[RPBE ΔSCF on r2SCAN+rVV10 geometries] pristine RuAl(110), O atom (bonded to H and O) of intact adsorbed H2O2, 1.00 nm⁻² coverage (remark: its lab check passed, but had no case like this; at best metastable, as a reacted form is lower): core-level O 1s binding energy (from the Fermi level, calibrated to one measured line) = 531.59 eV
[r2SCAN+rVV10//rev-vdW-DF2] the reaction Al(CH3CH(CH2)CH3)3Cl* + CoCl* → Al(CH3CH(CH2)CH3)2Cl* + Co(CH3CH(CH2)CH3)Cl* on Al/Co-terminated CoAl(110) (remark: the same calculation in rev-vdW-DF2 missed its lab check; the energy of spin polarization is rev-vdW-DF2's; the program warned about an electronic state; may be too high, as its change with spin is borrowed; the slab's lower magnetic state isn't used; further bonds break past the saddle): activation barrier from the separately adsorbed reactants = 0.89 eV
[HSE06 on r2SCAN+rVV10 geometries] bilayer H-MoTe₂ with 3R-type AbA BcB stacking, compressive normal stress of 8 GPa across the layers, letters run bottom to top, capital letters denote anions (remark: not checked against measurements): splitting of the top two valence bands at K = 186 meV, mean electrostatic potential at the upper layer's atoms minus the lower's = -135.2 mV
[HSE06 on r2SCAN+rVV10 geometries] magnesia: theoretical band gap = 6.66 eV [expt.: band gap = 7.7 eV (approximate)]
[rev-vdW-DF2] bare Cu(100) surface, ordered monolayer of the alkyne C20H38 (R-C≡CH → RCC* + ½ H2, R = octadecyl), Γ = 4.51 molecules nm⁻², 2/cell (remark: not checked against measurements): reaction energy per molecule (from the uncoated surface and the gas, negative if favourable) = -2.48 eV, reaction energy per area (from the uncoated surface and the gas, negative if favourable) = -11.2 eV/nm², work function of the uncoated surface = 4.81 eV
[ωB97M(2)//PBE0-D3(BJ)] the gas-phase reaction Ti(C5Me5)(OiPr)3 → Ti(C5Me5)H(OiPr)2 + Me2CO (remark: not checked against measurements): activation enthalpy at 298 K (one step) = 213.0 kJ/mol
[r2SCAN+rVV10] amorphous SiOCN with 11% H (modelled as Si40O40N18C10H14), reaction Si-O + HF → Si-F + H-O of one molecule with one Si-O bond, at one 1.63 Å bond picked as typical, with the attacked Si bonded to 2 O, 1 N and 1 C, and the leaving O to 2 Si at an angle of 126° to the bond, with the molecule beside it, before it reacts (remark: the glass is a bond-switching model): Bader charge of the attacked Si = 3.05 e, Bader charge of the leaving O = -1.64 e, Bader charge of the molecule's F = -0.81 e, Bader charge of the transferred H = 0.75 e
[one-shot HSE06 on r2SCAN+rVV10 orbitals and geometries] M-phase (P21/c) HfO₂ (100) film with 6 layers of metal ions and vacuum on both sides, 1 O replaced by 2 F apiece on each surface per 27 Å² cell (remark: not checked against measurements; the k-mesh can miss a band edge): ionisation energy (mean of both faces) = 9.89 eV, electron affinity (mean of both faces) = 3.94 eV, theoretical band gap (counting any surface states) = 5.94 eV
[LAK ΔSCF on r2SCAN geometries] amorphous In-Ga-O with In:Ga = 1:1, O atom (of a hydroxyl; neighbours Ga at 1.90 Å (which has 4 O), Ga at 1.90 Å (4 O); H at 1.002 Å; 1.0 Å from the defect) at an O vacancy holding two H (charge +2; as one H on metal and a hydroxyl; the missing O was bonded to 1 In and 2 Ga; nearest metals In at 2.0 Å, Ga at 2.2 Å, Ga at 2.2 Å, Ga at 3.2 Å and In at 3.3 Å) (remark: a learned potential made the glass; the structure isn't a minimum in HSE06; without the cell's charged background, about 0.2 eV higher per unit of positive charge): core-level O 1s binding-energy shift (relative to its element's mean in the defect-free film) = 1.78 eV
[LAK + Landauer transport] interstitial C in a bcc Mo Σ27 (1 -4 1)/(-11 -4 5) asymmetric GB with 35.4° misorientation, MLFF-screened site, rank 64 out of 67 counting from the most stable, areal solute concentration 0.79 atoms/nm² (remark: the same calculation in r2SCAN missed its lab check on pure metals' clean boundaries): specific resistance added to the clean boundary's = 0.045 fΩ m², specific resistance = 1.04 fΩ m², mean electron reflection probability (incident from the (1 -4 1) grain) = 55.4 %, mean electron reflection probability (incident from the (-11 -4 5) grain) = 54.6 %, Landauer conductance per area = 0.5285 ×10¹⁵ S/m²
[LDA] ZrO₂, tetragonal, S.G. P42/nmc, cation sites 12.5% Al and 12.5% Ta, zero pressure, one Zr₂₄Al₄Ta₄O₆₄ SQS (remark: not checked against measurements; the tetragonal cell is distorted, and is tetragonal only on average): shortest edge of the pseudocubic cell = 4.963 Å, middle edge of the pseudocubic cell = 4.997 Å, longest edge of the pseudocubic cell = 5.147 Å
[HSE06-D3(BJ)//r2SCAN+rVV10] hydroxylated α-cristobalite SiO₂(101) with 4.9 single silanols per nm², reaction O-SiMe2(NMe2)* + MeOH → O-SiMe2(OMe)* + HNMe2 (co-reactant's ligand exchange; following O-H* + SiMe2(NMe2)2 → O-SiMe2(NMe2)* + HNMe2; the grafted Si is bonded to one O of the surface), surface supercell of 1.63 nm² (remark: not checked against measurements; includes a rearrangement after desorption; the by-product is still bonded): desorption energy of the gaseous product = -0.70 eV
[optB88-vdW//rev-vdW-DF2] reaction Al(hfac)* → Al* + hfac* on Ir(111), hfac: hexafluoroacetylacetonate (remark: the same calculation in rev-vdW-DF2 missed its lab check): activation barrier from the adsorbed reactant = 1.60 eV
[RPBE + transition-state theory with r2SCAN vibrations] the Pd adatom on Pd/Si-terminated Fe2P-type Pd2Si(0001), ideal cut, lowest-energy termination (remark: the same calculation in r2SCAN missed its lab check on pure metals' adatoms; the vibrations may not be converged with the k-points; the crystal distorts easily, so it may depend on the cell; may be far off, as the crystal is nearly unstable): log10 of the defect's own diffusion coefficient in cm²/s at 300 °C = -6.8, log10 of the surface mass-transport diffusivity δD in cm³/s at 100 °C (stoichiometric crystal) = -22.7, log10 of the surface mass-transport diffusivity δD in cm³/s at 300 °C (stoichiometric crystal) = -18.5, log10 of the surface mass-transport diffusivity δD in cm³/s at 400 °C (stoichiometric crystal) = -17.3
[ωB97M-V//ωB97X-D3(BJ)] SbBr₂ + Cl⁺ + 2e⁻ channel in the electron ionization of gas-phase SbClBr₂ (remark: not checked against measurements): thermochemical threshold energy at 0 K = 16.26 eV
[ωB97M-V without VV10//ωB97X-D3(BJ)] gaseous SnEtCl, name: chloro(ethyl)tin: dipole moment = 2.88 D
[a mean-field microkinetic model on optB88-vdW//rev-vdW-DF2 (worse than guessing on published processes)] thermal ALD of NiSi on Ni/Si-terminated NiSi(111) from Ni(iPr-dad)2, then SiCl4, then H2, doses: 10 Pa for 2 s then 100 Pa for 10 s then 100 Pa for 10 s, with 5 s purges, iPr-dad: 1,4-diisopropyl-1,4-diazabutadiene (remark: this model missed its lab check; growth from the precursor alone may be false; the model has no sink for the precursor's carbon, so any that stays limits growth; no growth of NiSi, with solid Si3N4 favoured; that may be false, as this functional puts deposition too far uphill; not yet steady): net Ni growth per cycle (100 °C) = 0.00 atoms/nm², net Si growth per cycle (100 °C) = 0.00 atoms/nm²
[r2SCAN+rVV10] clean W(110) surface, MoCl5 adsorbed on a full inhibitor layer of butyl(dimethylamino)dimethylsilane (bound by SiMe2(nBu)(NMe2) → SiC8H20N* + ½ H2; 2.0 per nm²), less one molecule per cell,, supercell area of 1.48 nm²: shortest distance from the molecule's Cl to the surface's W = 2.48 Å, shortest distance from the molecule's Mo to the surface's W = 2.55 Å, height of the precursor's Mo above the undisturbed layer's top heavy atom = -2.9 Å, net Bader charge of the adsorbed molecule = -2.03 e
[harmonic transition-state theory on optB88-vdW//rev-vdW-DF2] CHC* dissociation to C2* + H* at the (0001) surface of cobalt (remark: the same calculation in rev-vdW-DF2 missed its lab check on barriers): log10 of the forward rate constant in s⁻¹ (200 °C) = 1.4, log10 of the forward rate constant in s⁻¹ (300 °C) = 3.5, log10 of the forward rate constant in s⁻¹ (400 °C) = 5.1, log10 of the backward rate constant in s⁻¹ (300 °C, per site at unit coverages) = 7.1
[r2SCAN+rVV10] Ca/Zr co-substituted wurtzite AlN with cation-site fractions of 12.5% Ca and 12.5% Zr, stress-free, one Al₃₆Ca₆Zr₆N₄₈ SQS, most favourable unconstrained ferroelectric reversal path identified in a cell of 48 f.u. (remark: not checked against measurements): switching barrier = 54.4 meV per formula unit
[ωB97M-V//ωB97X-D3(BJ)] BCl₂ + OH⁺ product channel in the gas-phase dissociation of BCl₂(OH)⁺ (remark: not checked against measurements): dissociation energy at 0 K = 8.13 eV
[harmonic transition-state theory on r2SCAN+rVV10//rev-vdW-DF2] reaction Ru(CH3C(O)CHC(CH2)O)(acac)(CO)2* → Ru(acac)(CO)2* + CH3C(O)CHC(CH2)O* on Ru(0001) precovered with 15.7 Si per nm², 1.59 nm² cell, acac: acetylacetonate (remark: the same calculation in rev-vdW-DF2 missed its lab check on clean surfaces' barriers; an adsorbed state may be short-lived; the search may have missed a lower arrangement of the layer; the barrier may be far too high, as the top wasn't joined to the reactant; no saddle, as the path falls straight to the products; further bonds break past the saddle): log10 of the forward rate constant in s⁻¹ (200 °C) = 9.9, log10 of the forward rate constant in s⁻¹ (300 °C) = 10.2, log10 of the forward rate constant in s⁻¹ (400 °C) = 10.5
[ωB97M-V//r2SCAN+rVV10] adsorbed SiCl₄ on a hydroxylated wurtzite ZnO(10-10) slab with 3.0 terminal OH, 3.0 bridging OH and 3.0 H₂O per square nanometre, coverage 0.75 per nm², reacted: split into SiOHCl3 (with OH from the surface, unbound) and Cl (on Zn), 1 Si-Cl bond opened (remark: not checked against measurements; other products may be lower): reactive adsorption energy from the gas (negative if exothermic) = -1.81 eV
[a collision-limit estimate on PBE0-D3(BJ)] gas-phase reaction Hf(iPr)(OMe)3 → Hf(OMe)3 + iPr (remark: not checked against measurements): log10 of an upper bound on the high-pressure rate constant in s⁻¹ (200 °C) = -8.1, log10 of an upper bound on the high-pressure rate constant in s⁻¹ (300 °C) = -3.0, log10 of an upper bound on the high-pressure rate constant in s⁻¹ (400 °C) = 0.6